Computed values

We ran r2SCAN-D4/SMD//B3LYP-D4 on the aqueous reaction HF + GaCl2(SbH2)(H2O) → GaFCl2(H2O) + SbH3 (undissociated molecules at 1 mol/L in pure water, no explicit solvent) (remark: checked against only a few measurements; the continuum hydrates HF too weakly) and found that its free energy of reaction ΔGr (T = 25 °C) is -28.3 kJ mol⁻¹.
When the reaction of Si(OH)3(NH2) with H3PO4 in aqueous solution to form NH3 and Si(OH)3(OP(O)(OH)2) (1 M in pure H2O, no dissociation, no explicit solvent waters) is calculated with ωB97M-V/C-PCM//B3LYP-D4 (remark: checked against only a few measurements), the free energy of reaction ΔGr (T = 25 °C) is -44.4 kJ mol⁻¹.
We ran ωB97M-V/SMD//B3LYP-D4 on the reaction CH3C(O)OOH + Ge(SiH3)3(SiH2OH) → CH3COOH + Ge(SiH3)3(OSiH2OH) in aqueous solution (1 M in pure H2O, no dissociation, no explicit solvent waters) (remark: checked against only a few measurements) and found that its free energy of reaction ΔGr (T = 25 °C) is -436.3 kJ mol⁻¹ and its ΔE_rxn (electronic) is -442.8 kJ mol⁻¹.
We ran PBE0-D3(BJ)/SMD//B3LYP-D4 on the reaction H2O + SiF(OH)(OSiH3)2 → HF + Si(OH)2(OSiH3)2 in aqueous solution (1 M in pure H2O, no dissociation, no explicit solvent waters) (remark: checked against only a few measurements; the continuum hydrates HF too weakly) and found that its free energy of reaction ΔGr (T = 25 °C) is 29.8 kJ mol⁻¹.
We ran r2SCAN-D4/SMD//B3LYP-D4 on the aqueous reaction H2O + SiH(GeH3)(SiH3)2 → SiH(OH)(GeH3)(SiH3) + SiH4 (undissociated molecules at 1 mol/L in pure water, no explicit solvent) (remark: checked against only a few measurements) and found that its free energy of reaction ΔGr (T = 25 °C) is -54.3 kJ mol⁻¹.
We ran ωB97M-V/SMD//B3LYP-D4 on the aqueous reaction H2O + GeH2(GeH3)2 → H2 + GeH(OH)(GeH3)2 (undissociated molecules at 1 mol/L in pure water, no explicit solvent) (remark: checked against only a few measurements) and found that its free energy of reaction ΔGr (T = 25 °C) is 6.4 kJ mol⁻¹ and its ΔE_rxn (electronic) is 19.8 kJ mol⁻¹.
We ran LC-ωPBE-D3(BJ)/SMD//B3LYP-D4 on the step [SiH2(BH3)(SiH2OH)]⁻ + CH3C(O)OOH → [SiH2(BH3)(OSiH2OH)]⁻ + CH3COOH in aqueous medium (1 M in pure H2O, no dissociation, no explicit solvent waters) (remark: checked against only a few measurements) and found that its free energy of reaction ΔGr (T = 25 °C) is -526.9 kJ mol⁻¹.
When the reaction H2O + Ge(GeH3)3(SiH2OH) → SiH2(OH)2 + GeH(GeH3)3 in aqueous solution (1 M in pure H2O, no dissociation, no explicit solvent waters) is calculated with PBE0-D3(BJ)/SMD//B3LYP-D4 (remark: checked against only a few measurements), the free energy of reaction ΔGr (T = 25 °C) is -70.8 kJ mol⁻¹.
We ran LC-ωPBE-D3(BJ)/SMD//B3LYP-D4 on the reaction HF + SiH(OH)(PH2)(SiH3) → SiF(OH)(PH2)(SiH3) + H2 in aqueous solution (1 M in pure H2O, no dissociation, no explicit solvent waters) (remark: checked against only a few measurements; the continuum hydrates HF too weakly) and found that its free energy of reaction ΔGr (T = 25 °C) is -108.1 kJ mol⁻¹.
We ran DLPNO-CCSD(T)/CBS//B3LYP-D4 plus ωB97M-V/SMD solvation on the reaction H2O2 + Ga(OH)2(SbH2)(H2O) → H2O + Ga(OH)2(OSbH2)(H2O) in aqueous solution (1 M in pure H2O, no dissociation, no explicit solvent waters) (remark: checked against only a few measurements) and found that its free energy of reaction ΔGr (T = 25 °C) is -354.1 kJ mol⁻¹.
When the aqueous reaction H3PO4 + Y(OH)2(OYF(OH)(H2O))(H2O) → YF(OH)(OP(O)(OH)2)(H2O) + Y(OH)3(H2O) (1 M in pure H2O, no dissociation, no explicit solvent waters) is calculated with PBE0-D3(BJ)/SMD//B3LYP-D4 (remark: checked against only a few measurements), the free energy of reaction ΔGr (T = 25 °C) is -30.5 kJ mol⁻¹.
When the aqueous reaction HF + GeH(OH)(SiH3)2 → GeHF(OH)(SiH3) + SiH4 (undissociated molecules at 1 mol/L in pure water, no explicit solvent) is calculated with DLPNO-CCSD(T)/CBS//B3LYP-D4 plus ωB97M-V/SMD solvation (remark: checked against only a few measurements; the continuum hydrates HF too weakly), the free energy of reaction ΔGr (T = 25 °C) is -56.2 kJ mol⁻¹.
When the reaction NH2OH + Ge(OH)2(GeH3)2 → Ge(OH)2(GeH3)(ONH2) + GeH4 in aqueous solution (1 M in pure H2O, no dissociation, no explicit solvent waters) is calculated with LC-ωPBE-D3(BJ)/SMD//B3LYP-D4 (remark: checked against only a few measurements), the free energy of reaction ΔGr (T = 25 °C) is -12.1 kJ mol⁻¹.
We ran DLPNO-CCSD(T)/CBS//B3LYP-D4 plus ωB97M-V/SMD solvation on the aqueous reaction between Si(CH3)3(NHSi(OH)3) and H2O yielding Si(CH3)3(NH2) plus Si(OH)4 (1 M in pure H2O, no dissociation, no explicit solvent waters) (remark: checked against only a few measurements) and found that its free energy of reaction ΔGr (T = 25 °C) is -35.7 kJ mol⁻¹.
We ran PBE0-D3(BJ)/SMD//B3LYP-D4 on the reaction Si(CH3)(OSiH3)3 + HF → CH4 + SiF(OSiH3)3 in aqueous solution (1 M in pure H2O, no dissociation, no explicit solvent waters) (remark: checked against only a few measurements; the continuum hydrates HF too weakly) and found that its free energy of reaction ΔGr (T = 25 °C) is -119.4 kJ mol⁻¹.
When HCl + Al(OH)2(OAl(OH)2(H2O))(H2O) = AlCl(OH)2(H2O) + Al(OH)3(H2O) (aqueous, left to right) (1 M in pure H2O, no dissociation, no explicit solvent waters) is calculated with DLPNO-CCSD(T)/CBS//B3LYP-D4 plus ωB97M-V/SMD solvation (remark: checked against only a few measurements), the free energy of reaction ΔGr (T = 25 °C) is -3.4 kJ mol⁻¹.
We ran r2SCAN-D4/SMD//B3LYP-D4 on the solution-phase reaction H2O + Nb(O)(OH)2(ONb(O)(OH)2) → Nb(O)(OH)3 + Nb(O)(OH)3 (solvent: water) (1 M in pure H2O, no dissociation, no explicit solvent waters) (remark: checked against only a few measurements) and found that its free energy of reaction ΔGr (T = 25 °C) is 5.4 kJ mol⁻¹.
We ran LC-ωPBE-D3(BJ)/SMD//B3LYP-D4 on the aqueous reaction Si(OH)2(NH2)(OSiH3) + H2O → Si(OH)3(NH2) + SiH3(OH) (undissociated molecules at 1 mol/L in pure water, no explicit solvent) (remark: checked against only a few measurements) and found that its free energy of reaction ΔGr (T = 25 °C) is 6.9 kJ mol⁻¹.
When the aqueous reaction HBr + InCl2(AsH2)(H2O) → AsH3 + InBrCl2(H2O) (undissociated molecules at 1 mol/L in pure water, no explicit solvent) is calculated with r2SCAN-D4/SMD//B3LYP-D4 (remark: checked against only a few measurements), the free energy of reaction ΔGr (T = 25 °C) is -42.3 kJ mol⁻¹.
When the aqueous reaction H2O2 + H16Si10 (SMILES [SiH2]1[SiH]2[SiH2][SiH]3[SiH2][SiH]1[SiH2][SiH]([SiH2]2)[SiH2]3) → H2O + H16OSi10 (SMILES O[SiH]1[SiH]2[SiH2][SiH]3[SiH2][SiH]([SiH2]2)[SiH2][SiH]1[SiH2]3) (undissociated molecules at 1 mol/L in pure water, no explicit solvent) is calculated with r2SCAN-D4/SMD//B3LYP-D4 (remark: checked against only a few measurements), the free energy of reaction ΔGr (T = 25 °C) is -397.4 kJ mol⁻¹.
We ran DLPNO-CCSD(T)/CBS//B3LYP-D4 plus ωB97M-V/SMD solvation on the aqueous reaction H2O + Zn(OH)(OSn(OH)3)(H2O)2 → Sn(OH)4 + Zn(OH)2(H2O)2 (undissociated molecules at 1 mol/L in pure water, no explicit solvent) (remark: checked against only a few measurements) and found that its free energy of reaction ΔGr (T = 25 °C) is -0.9 kJ mol⁻¹.
When the aqueous reaction HF + SiH2(OH)(SiH2SiH3) → SiH2F(OH) + Si2H6 (undissociated molecules at 1 mol/L in pure water, no explicit solvent) is calculated with ωB97M-V/C-PCM//B3LYP-D4 (remark: checked against only a few measurements), the free energy of reaction ΔGr (T = 25 °C) is -150.9 kJ mol⁻¹.
When the reaction Si(OH)(CH3)(OSiH3)2 + H2O → CH4 + Si(OH)2(OSiH3)2 in aqueous solution (1 M in pure H2O, no dissociation, no explicit solvent waters) is calculated with DLPNO-CCSD(T)/CBS//B3LYP-D4 plus ωB97M-V/SMD solvation (remark: checked against only a few measurements), the free energy of reaction ΔGr (T = 25 °C) is -98.0 kJ mol⁻¹.
We ran r2SCAN-D4/SMD//B3LYP-D4 on the aqueous reaction HF + H4O7Si4 (SMILES O[Si]12O[SiH]3O[SiH](O[SiH](O3)O1)O2) → H3FO6Si4 (SMILES F[Si]12O[SiH]3O[SiH](O[SiH](O3)O1)O2) + H2O (1 M in pure H2O, no dissociation, no explicit solvent waters) (remark: checked against only a few measurements; the continuum hydrates HF too weakly) and found that its free energy of reaction ΔGr (T = 25 °C) is -19.9 kJ mol⁻¹.
We ran DLPNO-CCSD(T)/CBS//B3LYP-D4 plus ωB97M-V/SMD solvation on the reaction SiHF3 + H2O → SiF3(OH) + H2 in aqueous solution (1 M in pure H2O, no dissociation, no explicit solvent waters) (remark: checked against only a few measurements) and found that its free energy of reaction ΔGr (T = 25 °C) is -85.4 kJ mol⁻¹.
When the aqueous reaction CH3C(O)OOH + [Si(OH)3(SiH2BH3)]⁻ → CH3COOH + [Si(OH)3(OSiH2BH3)]⁻ (undissociated molecules at 1 mol/L in pure water, no explicit solvent) is calculated with LC-ωPBE-D3(BJ)/SMD//B3LYP-D4 (remark: checked against only a few measurements), the free energy of reaction ΔGr (T = 25 °C) is -540.9 kJ mol⁻¹.
When the aqueous reaction H2O + GeF(OH)3 → HF + Ge(OH)4 (undissociated molecules at 1 mol/L in pure water, no explicit solvent) is calculated with ωB97M-V/SMD//B3LYP-D4 (remark: checked against only a few measurements; the continuum hydrates HF too weakly), the free energy of reaction ΔGr (T = 25 °C) is 21.9 kJ mol⁻¹ and the ΔE_rxn (electronic) is 28.1 kJ mol⁻¹.
We ran r2SCAN-D4/SMD//B3LYP-D4 on the reaction SiF2(SiH3)2 + S(O)2(OH)(OOH) → SiF2(SiH3)(OSiH3) + H2SO4 in aqueous solution (1 M in pure H2O, no dissociation, no explicit solvent waters) (remark: checked against only a few measurements) and found that its free energy of reaction ΔGr (T = 25 °C) is -553.6 kJ mol⁻¹.
When the aqueous reaction H3PO4 + Zn(OH)(OGa(OH)2(H2O))(H2O)2 → P(O)(OH)2(OGa(OH)2(H2O)) + Zn(OH)2(H2O)2 (1 M in pure H2O, no dissociation, no explicit solvent waters) is calculated with ωB97M-V/SMD//B3LYP-D4 (remark: checked against only a few measurements), the free energy of reaction ΔGr (T = 25 °C) is 28.3 kJ mol⁻¹ and the ΔE_rxn (electronic) is 43.9 kJ mol⁻¹.
When the reaction HCl + In(OH)2(SbH2)(H2O) → InCl(OH)2(H2O) + SbH3 in aqueous solution (1 M in pure H2O, no dissociation, no explicit solvent waters) is calculated with PBE0-D3(BJ)/SMD//B3LYP-D4 (remark: checked against only a few measurements), the free energy of reaction ΔGr (T = 25 °C) is -27.2 kJ mol⁻¹.
We ran LC-ωPBE-D3(BJ)/SMD//B3LYP-D4 on H2O + Ga(OH)2(OGaF2(H2O))(H2O) = GaF2(OH)(H2O) + Ga(OH)3(H2O) (aqueous, left to right) (1 M in pure H2O, no dissociation, no explicit solvent waters) (remark: checked against only a few measurements) and found that its free energy of reaction ΔGr (T = 25 °C) is 39.4 kJ mol⁻¹.
When the reaction HF + SiF2(OH)(SiH3) → SiF3(OH) + SiH4 in aqueous solution (1 M in pure H2O, no dissociation, no explicit solvent waters) is calculated with PBE0-D3(BJ)/SMD//B3LYP-D4 (remark: checked against only a few measurements; the continuum hydrates HF too weakly), the free energy of reaction ΔGr (T = 25 °C) is -125.5 kJ mol⁻¹.